DFT results

Formula	Space group	Method	Maximum local moment m_max [Bohr magnetons]	J_s [T]	FM stabilisation energy against the most favourable competing order [meV per magnetic atom]
NiReF6	Pn-3, cubic	r2SCAN+U	1.74	0.11	-22